1. NbN (P-6m2), Fe on N's site, rich limits set by the pure elements or spontaneous vacancies, ignoring other compounds: RPBE on r2SCAN geometries (remark: not checked against measurements) solution energy (Nb-rich, Fe from bulk Fe) 5.66 eV, solution energy (N-rich, Fe from bulk Fe) 7.57 eV
2. hydrolytic Si–F scission in Si(OH)3-F by H3O⁺ under acidic aqueous conditions, associative pathway, 6 additional explicit waters, etchant concentration 1 mol/L: ωB97M-V/C-PCM//B3LYP-D4 (remark: this method missed its lab check; in ωB97M-V/SMD it lies below a neighboring minimum, so is no barrier from that side; probably too high, as the hydronium must stay beside the bond) Gibbs energy of the second transition state relative to the separated reactants (H transfer, 25 °C) 62.5 kJ/mol
3. transition state for diffusion of F into the Si/Ti-terminated C54-TiSi2(131) surface, axes a < b < c, the most weakly bound atom of an adsorbed layer of 5.4 F atoms/nm² (4 per cell), with the others left on the surface, between its most stable site on the surface and that up to 2.15 Å deep: rev-vdW-DF2 (remark: the saddle leads to a state with a displaced host atom) height of F above the clean surface's top atoms -0.42 Å, distance from F to the nearest Si 1.87 Å, distance from F to the nearest Ti 1.98 Å, distance from F to the nearest other F of the layer 3.00 Å, Bader charge of F -0.90 e
4. H interstitial in amorphous In-Ga-Zn-O (In:Ga:Zn = 1:2:1), simulation cell of 171 atoms, sample ID 3, Fermi level at the conduction band bottom, energies vs. ½H2: HISS (remark: a learned potential made the glass; the activation energy is too high, to judge by measurements) lowest formation energy plus long-range migration barrier (charge +1) 0.88 eV
5. CH3CHI on EtCp-precovered Ru(0001) (1.9 EtCp/nm²), surface cell area 1.59 nm²: optB88-vdW//rev-vdW-DF2 (remark: the same calculation in rev-vdW-DF2 missed its lab check on clean surfaces) formation energy (against CH4(g), HI(g) and H2(g)) 2.02 eV
6. H2O_ads + I_ads → HI_ads + OH_ads on mixed Al/Cu-terminated θ-CuAl2(101): harmonic transition-state theory on rev-vdW-DF2 (remark: this method missed its lab check on barriers) log10 of the forward rate constant in s⁻¹ (200 °C, per site at unit coverages) 5.0, log10 of the forward rate constant in s⁻¹ (300 °C, per site at unit coverages) 6.3, log10 of the forward rate constant in s⁻¹ (400 °C, per site at unit coverages) 7.2, log10 of the backward rate constant in s⁻¹ (300 °C, per site at unit coverages) 11.7
7. amorphous In-Ga oxide (In:Ga = 1:2), O atom (bonded to 1 In and 2 Ga at 1.85 to 2.21 Å), defect-free, quenched sample 8: HSE06 on r2SCAN geometries (remark: such values missed their lab check; a learned potential made the glass) quadrupole coupling C_Q of ¹⁷O 5.09 MHz
8. amorphous InGaZnO4 with 6.9 OH per nm², band of the bend of OH bonded to Ga (mixed with the bend of OH bonded to two Zn; one mode per cell) at the reacting site before the step O-SiH2(NEt2)* + H2O → O-SiH2(OH)* + HNEt2 (earlier: SiH2(NEt2)2 binds at O-H and loses NEt2 as HNEt2), 1.2 nm² cell: rev-vdW-DF2 (remark: such values missed their lab check in r2SCAN+rVV10; one small patch, and a learned potential made the glass) harmonic wavenumber 829 cm-1
9. HfSiO4 (I41/amd), Al on Si's site next to Ti on Hf's site, charge +2, spin 3/2, about C1 symmetry, nucleus: O with 1 Al at 1.79 Å and 1 Ti at 1.97 Å, 2.81 Å from the atom with the most spin: DD-PBE0 on HSE06 geometries isotropic ¹⁷O hyperfine coupling a -25.2 MHz, axial ¹⁷O hyperfine coupling b (A∥ = a + 2b) -33.2 MHz, quadrupole coupling eQVzz/h of ¹⁷O -10.1 MHz, net spin on the atom (in its Voronoi cell) 0.707 electrons
10. bare Mo(110), band of the symmetric Mo-C stretch of CH bonded to two C and Mo (mixed with the symmetric Mo-C stretch of CH bonded to two C and two Mo; one mode per cell) at the reacting site after the step C5H5* → C5H4* + H* (earlier: Cp is adsorbed alone), 1.1 nm² cell: rev-vdW-DF2 (remark: such values missed their lab check in r2SCAN+rVV10; the product may have lower forms) harmonic wavenumber 349 cm-1
11. ZB gallium arsenide, Ta on the Ga site, N_defect = 1e20 cm^-3, charge state +2, free-carrier scattering omitted: HSE06 (partly with r2SCAN force constants) + T-matrix and Boltzmann transport (remark: the same calculation in r2SCAN missed its lab check on dopants that give free carriers; the defect's scattering is probably a little low; from a small supercell, whose images affect the defect strongly) mean phonon-defect scattering rate from the force-constant change alone (0.5 THz) 0.064 ns⁻¹, mean phonon-defect scattering rate from the force-constant change alone (1 THz) 1.4 ns⁻¹, mean phonon-defect scattering rate from the force-constant change alone (1.5 THz) 11 ns⁻¹, mean phonon-defect scattering rate from the force-constant change alone (2 THz) 52 ns⁻¹, mean phonon-defect scattering rate from the force-constant change alone (3 THz) 51 ns⁻¹, mean phonon-defect scattering rate from the force-constant change alone (4 THz) 42 ns⁻¹
12. substrate-free HfO2 film 2 cation layers thick, cut parallel to the (001) plane of the antipolar Pbca crystal, bare slab, Miller indices for a 10.0 × 5.2 × 5.0 Å cell: r2SCAN on r2SCAN+rVV10 geometries (remark: not checked against measurements; the film left that phase as it relaxed, and what it became depends on the search) excess energy per surface area (mean of both faces, relative to the crystal) 1.315 J/m², energy relative to the bulk monoclinic (P21/c) phase 1111.4 meV per cation
13. Br-substituted H/4H-SiC(000-1) (one H atop each outermost C, 3.1 H per nm² replaced), reaction H(surface) + 1/2 Br2(g) → Br(surface) + 1/2 H2(g), 0.98 nm² surface cell: r2SCAN+rVV10 (remark: this method missed its lab check on metals; on the hexagonally stacked one of this polytype's two terraces) mean reaction energy (from zero up to this coverage) -0.02 eV
14. amorphous In-Ga-Zn oxide (In:Ga:Zn = 3:1:1), In atom (with a share of the trapped electrons; neighbours O at 2.13, 2.13 and 2.18 Å; nearest metal Ga at 2.60 Å; 2.73 Å from the defect) at interstitial H (charge -1; as a hydroxyl; nearest metals In at 2.7 Å, In at 2.7 Å, In at 2.7 Å, In at 2.8 Å and Ga at 3.1 Å): r2SCAN ΔSCF (remark: not checked against measurements; a learned potential made the glass; metals trap two of the electrons, and in HSE06 such forms are almost never as stable as charge +1; includes a lasting rearrangement of the glass; without the cell's charged background, about 0.2 eV higher per unit of positive charge) core-level In 3d binding-energy shift (relative to its element's mean in the defect-free film) 0.15 eV
15. (0001) surface of β-Si3N4 bearing 6.0 OH and 6.0 NH per square nanometer, band of the N-H stretch of hydrogen-bonded NH bonded to two Si (one mode per cell) at the reacting site after the step O-H* + Hf(NMe2)4 → O-Hf(NMe2)3* + HNMe2, cell area 1.5 nm²: PBEsol (remark: not checked against measurements; the product may have lower forms) infrared intensity (per cell, field normal to the surface) 59 km/mol
16. Rh (Fm-3m), cleavage through a sheet of Zr on Rh sites in the (111) plane, 4.0 Zr per nm² or 1 per 4 primitive cells of the plane, neutral cell, cut between atomic planes 2.19 Å apart: RPBE on rescaled r2SCAN geometries (remark: the same calculation in r2SCAN missed its lab check; may be of another magnetic state) change in the relaxed work of separation per Zr atom (its segregation energy from the crystal to the new surface, negative if it embrittles) 0.00 eV, relative change in the relaxed work of separation (from the pure crystal's) 0.1 %
17. cubic STO, Ba on the Sr site: r2SCAN (remark: this charge state isn't settled) Bader charge of the Ba atom (defect charge +2) 1.57 e
18. bulk GaSb (F-43m) in which Te substitutes for 6.25% of the Sb (N_Te = 1.1×10²¹ cm⁻³), neutral dopants in a periodic supercell, lattice constants fixed at the undoped r2SCAN+rVV10 values, without SOC: r2SCAN (remark: not checked against measurements) number of free electrons per dopant 1
19. amorphous In-Ga-Zn oxide (In:Ga:Zn = 1:3:6), Ga atom (bonded to 4 O at 1.80 to 1.89 Å), defect-free, quenched sample 7: r2SCAN (remark: such values missed their lab check; a learned potential made the glass) quadrupole coupling C_Q of ⁷¹Ga 18.3 MHz, field-gradient asymmetry η 0.48
20. amorphous SiO2 with a free OH density of 1.4 nm⁻², etch step (*O)Si(OH)3 + H2O(g) → *OH + Si(OH)4(g) (H2O breaking the last Si-O back bond; once the site has reacted with 2 H2O), four-coordinate Si site, Si-O = 1.62/1.63/1.63/1.64 Å in the initial state, 1.64 Å bond dissociates, 1.45 nm² periodic cell: transition-state theory on HSE06-D3(BJ)//r2SCAN+rVV10 with a ωB97M-V cluster correction (remark: r2SCAN+rVV10 missed its lab check on barriers; a higher saddle may lie on the way; one patch of a glass that a learned potential made; one site of one small amorphous model; the barrier may be largely the molecule's release from another site; the products lie above the transition state; the surface is metastable, as it has a lower form) log10 of the rate of crossing the barrier in s⁻¹ (from the gas at 1 Torr, per free site, 250 °C) -6.1, log10 of the rate of crossing the barrier in s⁻¹ (from the gas at 1 Torr, per free site, 600 °C) -3.0, log10 of the rate constant of crossing the barrier in s⁻¹ (from the adsorbed state, 25 °C) -20.3, log10 of the rate constant of crossing the barrier in s⁻¹ (from the adsorbed state, 250 °C) -5.8, log10 of the rate constant of crossing the barrier in s⁻¹ (from the adsorbed state, 600 °C) 1.9
21. chlorine-on-oxygen substitutional defect in amorphous indium-gallium-zinc oxide (In:Ga:Zn molar ratio of 10:1:1), at an O position whose bonds measured 1.86 and 1.87 Å to Ga and 1.97 Å to Zn before the defect was introduced: HSE06 (remark: a learned potential made the glass; not checked against measurements; one site in one model) Fermi level, counted upwards from the conduction band minimum, at which the ion takes two electrons and parts into a neutral O vacancy and a distant ion (charge +1) 1.54 eV
22. substrate-free ZrO2 film 6 cation layers thick, cut parallel to the (010) plane of the monoclinic P21/c crystal, 1 × (2 N replacing 3 O) per surface in a 27 Å² cell: r2SCAN+rVV10 (remark: not checked against measurements) mean bond length of N bound to 4 cations (inside the film) 2.14 Å, mean Bader charge of N bound to 4 cations (inside the film) -1.55 e
23. clean InAs(110), band of the antisymmetric deformation of CH3 bonded to Si (mixed with the antisymmetric deformation of CH3 bonded to N; 7 modes per cell) at the reacting site after the step SiMe3(NMe2) → SiMe3* + NMe2*, cell area 1.6 nm²: rev-vdW-DF2 (remark: not checked against measurements; the product may have lower forms) infrared intensity (per cell, field normal to the surface) 6.0 km/mol
24. fluorinated monoclinic ZrO2(-111), with 18.0 F per nm², top Zr atom (originally bonded to 6 F; already out on the surface, 6.4 Å from its lattice site) carrying 2 py (py = pyridine), in a rebuilt form of the surface, 1.33 nm² cell: r2SCAN+rVV10 (remark: crowded by its periodic images; includes a rearrangement of the surface; the surface has many rebuilt forms, and lower ones may exist; the surface is metastable, as it has a lower form) Bader charge of the Zr atom 2.79 e, total Bader charge of the ligands 0.32 e, outward displacement of the Zr atom -0.08 Å, length of the Zr atom's shortest bond to the surface 2.17 Å, number of the Zr atom's remaining bonds to the surface 3
25. TiO2 in the rutile structure with In on 2 of the Ti sites and 1 O site left vacant in 24 formula units, energetically most favorable arrangement found, stress-free (P1), referred to the ideal rutile cell with a ≤ b: PBEsol (remark: not checked against measurements; the rutile cell can't hold a distortion that may lower it; the cell is polar, so this may be a frozen ferroelectric's response; undoped rutile TiO2 comes out much too soft; includes local shifts around the defects) ionic polarization from formal charges 3.0 μC/cm²
26. the aqueous cleavage of the Y-O bond of Y(OH)F(H2O)-OY(OH)2(H2O) (a cluster model of Y2O3) by HCl, 3 further explicit waters, etchant at 1 mol/L, its parts already together, a path on which the metal first binds the new group: ωB97M-V/SMD//B3LYP-D4 (remark: this method missed its lab check; includes the metal's uptake of water; the metal may hold too few waters; forms with a further bridge, which can be much lower, were left out) Gibbs energy of the reactant complex relative to the separated reactants (25 °C) -146.4 kJ/mol, Gibbs energy of the first transition state relative to the separated reactants (Y-Cl forms, 25 °C) -126.2 kJ/mol, Gibbs energy of the second transition state relative to the separated reactants (Y-O breaks, 25 °C) -101.6 kJ/mol, Gibbs energy of the product complex relative to the separated reactants (25 °C) -118.2 kJ/mol
27. hexagonal HfB2 (hafnium diboride) (P6/mmm, #191), K on the Hf site, chemical potentials bounded by the elemental phases or spontaneous vacancy formation, competing compounds not considered: PBEsol on r2SCAN geometries (remark: not checked against measurements; may not be converged with the cell's size) solution energy (Hf-rich, K from bulk K) 7.29 eV, solution energy (B-rich, K from bulk K) 4.06 eV
28. hydroxylated α-Al2O3(0001), with 15.3 bridging OH per nm², band of the bend of CH bonded to two C (mixed with the C-C stretch of CH bonded to two C; the highest in wavenumber of 9 such; one mode per cell) at the reacting site after the step O-H* + SiPh(OMe)3 → O-SiPh(OMe)2* + MeOH, 1.4 nm² cell: PBEsol (remark: not checked against measurements; the product may have lower forms; rough, from few k-points) infrared intensity (per cell, summed over both in-plane directions) 1.5 km/mol
29. a-SnO2, one H2 molecule, static structure, most stable location in one simulation box, center-to-nearest-atom distance in undisturbed glass: 1.55 Å, shortest contact: H···O 2.14 Å: r2SCAN+rVV10 (remark: a learned potential made the glass; bonds of the glass change; for the intact gas, which may also react with the glass) Bader charge of the molecule 0.00 e, bond length in the molecule 0.762 Å, largest displacement of an atom of the glass 0.90 Å, strain energy of the glass 0.13 eV, strain energy that stays once the gas is removed 0.04 eV
30. diffusion of the interstitial H along the coincidence interface of tetragonal MoSi2(110) with Si-terminated 3C-SiC(111), 4:9 supercell match, relative rotation 0.1°, with the strain (-2% and -2.3%) applied to SiC: r2SCAN (remark: this method missed its lab check; an idealized interface) migration barrier (along [-111]) 1.00 eV, migration barrier (in the plane, perpendicular to [-111]) 1.00 eV, migration barrier in the easiest direction minus the bulk's 0.64 eV, migration barrier in the easiest direction minus the bulk's, plus the segregation energy -0.61 eV
31. amorphous In-Zn-O with In:Zn = 1:1, O atom (bonded to 3 In and 1 Zn at 1.96 to 2.23 Å), non-defective cell, melt-quench realization 5: HSE06 on r2SCAN geometries (remark: such values missed their lab check; a learned potential made the glass) quadrupole coupling C_Q of ¹⁷O -1.76 MHz
32. HfCpCl adsorbed on Hf/N-terminated HfN(100): optB88-vdW//rev-vdW-DF2 (remark: the same calculation in rev-vdW-DF2 missed its lab check) formation energy (against Hf(s), CH4(g), HCl(g) and H2(g)) 1.71 eV